α-cristobalite SiO2(101) slab terminated by 4.9 single Si–OH groups per nm² of surface, etch step (*O)2Si(OH)2 + H2O(g) + NH3(g) → (*O)Si(OH)3 + *OH + NH3(g) (H2O breaking the Si-O back bond, with NH3 as the proton's relay; once the site has reacted with 1 H2O), periodic slab with a lateral area of 1.63 nm²; r2SCAN+rVV10 (remark: the saddle covers only a later part of the step; charges from the smooth valence density); atoms-in-molecules charge on the reacting silicon atom in the transition structure: 3.23 e; atoms-in-molecules charge on the reacting nitrogen atom in the transition structure: -1.29 e
β-Si3N4(0001) with 6.0 NH2 and 6.0 NH per nm², etch step (*N)2(*NH)Si(OCH3) + HF(g) + H2O(g) → (*N)2(*NH)SiF + CH3OH(g) + H2O(g) (HF replacing OCH3, with H2O as the proton's relay), 1.50 nm² cell; r2SCAN+rVV10 (remark: charges from the smooth valence density); atoms-in-molecules charge on the reacting silicon atom in the transition structure: 3.10 e; atoms-in-molecules charge on the reacting fluorine atom in the transition structure: -0.87 e